| Crystal | Case | Theory | Remark | Hill bulk modulus [GPa] | Hill shear modulus [GPa] |
|---|---|---|---|---|---|
| tetragonal (P42/nmc) HfO2 co-doped with 3.12 at.% Si and 3.12 at.% Sn (cation basis) | stress-free, one quasi-random Hf30SiSnO64 cell | r²SCAN+rVV10 | not checked against measurements; the tetragonal cell is distorted, and is tetragonal only on average | 214 | 77 |
| polar orthorhombic (Pca21) ZrO2 with Fe on 6.25% of the cation sites and compensating vacancies on 1.56% of the O sites | stress-free, one quasi-random Zr30Fe2O63 cell | DFT-LDA | not checked against measurements | 218 | 96 |
| polar orthorhombic (Pca21) ZrO2 with Dy on 12.5% of the cation sites and compensating vacancies on 3.12% of the O sites | stress-free, one quasi-random Zr28Dy4O62 cell | r²SCAN | not checked against measurements; a more distorted form of the stress-free polar phase is lower | 201 | 89 |
| polar orthorhombic (Pca21) Hf0.25Zr0.75O2 with Gd on 12.5% of the cation sites and compensating vacancies on 3.12% of the O sites | stress-free, one quasi-random Zr21Hf7Gd4O62 cell | r²SCAN+rVV10 | not checked against measurements; the polar phase is strongly distorted; a more distorted form of the stress-free polar phase is lower; uncertain, as one strain is very soft | 186 | 77 |
| Al,Sc-codoped polar orthorhombic (Pca2_1) Hf0.5Zr0.5O2 with Al on 3.12% and Sc on 3.12% of the cation sites and compensating vacancies on 1.56% of the O sites | stress-free, one quasi-random Hf15Zr15AlScO63 cell | HSE | not checked against measurements | 197 | 101 |
| tetragonal (P42/nmc) ZrO2 co-doped with 6.25 at.% Ca and 6.25 at.% W (cation basis) | stress-free, one quasi-random Zr28Ca2W2O64 cell | r²SCAN+rVV10 | not checked against measurements | 132 | 53 |
| monoclinic Hf0.5Zr0.5O2, space group P21/c, doped with holmium (6.25% of cation sites) and containing 1.56% compensating oxygen vacancies | stress-free, one quasi-random Hf15Zr15Ho2O63 cell | r²SCAN+rVV10 | not checked against measurements | 191 | 92 |
| Pca21-phase Hf0.5Zr0.5O2 with scandium on 6.25% of its cation sites, 1.56% of its O sites vacant to compensate and a further 3.12% vacant without compensation | stress-free, one quasi-random Hf15Zr15Sc2O61 cell | r²SCAN | not checked against measurements | 203 | 101 |
| polar orthorhombic (Pca21) Hf0.5Zr0.5O2 with Yb on 6.25% of the cation sites and compensating vacancies on 1.56% of the O sites | stress-free, one quasi-random Hf15Zr15Yb2O63 cell | HSE | not checked against measurements | 210 | 105 |
| Gd,Ge-codoped polar orthorhombic (Pca2_1) ZrO2 with Gd on 6.25% and Ge on 3.12% of the cation sites and compensating vacancies on 1.56% of the O sites | stress-free, one quasi-random Zr29Gd2GeO63 cell | HSE | not checked against measurements | 194 | 88 |
| Hf0.5Zr0.5O2 in the polar orthorhombic Pca2_1 structure with V replacing 12.5% of the cations and 3.12% of the cation sites left empty for charge compensation | stress-free, one quasi-random Zr14Hf13V4O64 cell | DFT-LDA | not checked against measurements; uncertain, as one strain is very soft | 160 | 77 |
| tetragonal (P42/nmc) HfO2 with Y on 6.25% of the cation sites and compensating vacancies on 1.56% of the O sites | stress-free, one quasi-random Hf30Y2O63 cell | r²SCAN+rVV10 | not checked against measurements | 203 | 64 |